Computed values

compound & space group & system & method & remark & ideal tensile strength σ$_{ideal}$ at the first Cauchy stress maximum [GPa] & engineering tensile strain at peak stress [%] & solute-induced relative change in the host's ideal strength in tension [%] \\
\hline
Cu & #225 & ordered alloy formed by replacing 1 out of every 16 Cu atoms with Mg, neutral Cu15Mg cell of symmetry Im-3m, in tension along [110], other stresses relaxed & RPBE & not checked against measurements; earlier instabilities weren't tested & 3.82 & 7.5 & -13.9 \\